Computed values

WC run on Ge3Zr5 (P63/mcm, hexagonal) finished: calculated energy band gap = 0.00 eV [experimental value: band gap = 0 eV (metallic, no gap)]
SevenNet-l3i5 (machine-learned potential) run on As2GaIn2P (P3m1, trigonal), +2% uniaxial strain along [0001] finished: lowest q = 0 optical phonon frequency ν_opt (minus sign if imaginary) = 53.19 cm-1
PBE+D3(BJ) run on O5Sb2Si (Imm2, orthorhombic) finished: volume = 15.2 Å^3/atom
MS2 run on GeO3Ti (R-3, rhombohedral), -2% biaxial strain in the (0001) plane finished: calculated energy band gap = 1.31 eV
PET-OMat-S (machine-learned potential) run on AlCo2Mo (Fm-3m, cubic) finished: lowest q = 0 optical phonon frequency ν_opt (minus sign if imaginary) = 185.2 cm-1
PBEsol run on O4SiSn (P2, monoclinic), +3% uniaxial strain along [100] (remark: doubtful) finished: harmonic mean of the directional hole effective masses = 5.431 m_0
SevenNet-0 (machine-learned potential) run on B2GaN4Sc (P-42m, tetragonal), +1.6% uniaxial strain along [110] finished: volume = 9.2 Å^3/atom
PBE run on BFeNi (Amm2, orthorhombic), +1.5% uniaxial strain along [001] finished: density of states within about 0.4 eV of the Fermi energy = 0.818 states/eV per atom, spin polarization P close to the Fermi level = -31.68 %, largest single-site spin moment (m_max) = 1.912 μ_B, E_strain = 1.947 meV atom⁻¹, uniaxial tensile stress (negative in compression) = 4.444 GPa
PET-OMat-S (machine-learned potential) run on Al6As5GaSb2 (R3m, rhombohedral), +1.6% biaxial strain in the (0001) plane finished: volume = 26.0 Å^3/atom
GFN1-xTB (tight binding) run on Ge3Sn (R3m, rhombohedral), +2% uniaxial strain along [0001] finished: E_strain = 2.836 meV atom⁻¹, uniaxial tensile stress (negative in compression) = 1.619 GPa
LDA run on HgMgSe2 (Pm, monoclinic), -0.5% biaxial strain in the (001) plane finished: harmonic mean of the directional hole effective masses = 0.203 m_0
SevenNet-l3i5 (machine-learned potential) run on BBe2F2NaO3 (R32, rhombohedral) (remark: without LO-TO splitting) finished: maximum zone-center phonon frequency (no LO-TO splitting) = 1282 cm-1